DFT results

[PBEsol ΔSCF on r²SCAN geometries] zinc-blende GaAs (F-43m), W on Ga's site, charge -1, atom: Ga with 4 As at 2.45 to 2.46 Å, 4.0 Å from the defect (remark: such values missed their lab check, which had only other elements; one k-point can split like atoms by about 0.3 eV): Ga 2p core-level shift (CLS) referenced to the ideal bulk crystal = -0.43 eV
[HSE06 ΔSCF on r²SCAN geometries] glassy Ga2O3, Ga atom (with a share of the trapped electrons; neighbours O at 1.85, 1.93 and 1.99 Å; nearest metal Ga at 2.47 Å; 1.46 Å from the defect) at an O vacancy with one H 2.4 Å away (charge -1; as H on metal; the missing O was bonded to 4 Ga; the metals nearest to the vacant site are Ga at 1.2 Å, Ga at 1.5 Å, Ga at 3.2 Å, Ga at 3.4 Å and Ga at 3.4 Å) (remark: not checked against measurements; a learned potential made the glass; metals trap two of the electrons; without the cell's charged background, about 0.2 eV higher per unit of positive charge): Ga 2p chemical shift in binding energy, referenced to the average of all Ga sites in the defect-free film = -0.13 eV
[LAK ΔSCF on r²SCAN geometries] a-In–Ga–Zn–O with cation ratio In:Ga:Zn = 2:3:1, Ga atom (neighbours O at 1.83, 1.84 and 1.85 Å; H at 1.62 Å; nearest metal Ga at 3.19 Å; 1.62 Å from the defect) at an O vacancy holding one H (charge +1; as H on metal; the missing O was bonded to 2 In and 2 Ga; nearest metals Ga at 1.9 Å, In at 2.3 Å, Ga at 2.5 Å, In at 2.8 Å and Ga at 3.6 Å) (remark: not checked against measurements; a learned potential made the glass; without the cell's charged background, about 0.2 eV higher per unit of positive charge): Ga 2p chemical shift in binding energy, referenced to the average of all Ga sites in the defect-free film = -0.26 eV
[r²SCAN ΔSCF] amorphous InGaO_x (In/Ga = 1/5), Ga atom (with a share of the trapped electrons; neighbours O at 1.79, 1.91 and 2.03 Å; nearest metal Ga at 2.43 Å; 1.8 Å from the defect) at an O vacancy (charge 0; the missing O was bonded to 1 In and 2 Ga; nearest metals Ga at 1.3 Å, Ga at 1.8 Å, In at 2.4 Å, Ga at 3.3 Å and Ga at 3.6 Å) (remark: not checked against measurements; a learned potential made the glass): Ga 2p chemical shift in binding energy, referenced to the average of all Ga sites in the defect-free film = -1.08 eV
[LAK ΔSCF on r²SCAN geometries] amorphous GaZnO_x (Ga/Zn = 2/1), Ga atom (with a share of the trapped electrons; neighbours O at 1.84, 1.85 and 1.95 Å; nearest metal Ga at 2.43 Å; 1.62 Å from the defect) at an O vacancy (charge 0; the missing O was bonded to 2 Ga and 2 Zn; nearest metals Ga at 1.6 Å, Ga at 1.8 Å, Zn at 2.5 Å, Zn at 2.6 Å and Zn at 2.8 Å) (remark: not checked against measurements; a learned potential made the glass): Ga 2p chemical shift in binding energy, referenced to the average of all Ga sites in the defect-free film = -0.69 eV